NbPtS4 (No. 10); r²SCAN+D3(BJ) (remark: doubtful: the cell and its end members may not have kept one structure); excess enthalpy over a mechanical mixture of P-3m1 PtS2 and P-3m1 NbS2 140.2 meV/atom
Nb3PtS8 (P-3m1); rVV10 (remark: doubtful: the cell and its end members may not have kept one structure); excess enthalpy over a mechanical mixture of P-3m1 PtS2 and P-3m1 NbS2 95.73 meV/atom